Calculated properties

1. amorphous In-Zn oxide (In:Zn = 2:1), In atom (bonded to 5 O at 2.01 to 2.21 Å), defect-free, quenched sample 8: r2SCAN with semicore states (remark: such values missed their lab check, which had only other elements; a learned potential made the glass) ¹¹⁵In quadrupole coupling C_Q (eQV_zz/h) 424 MHz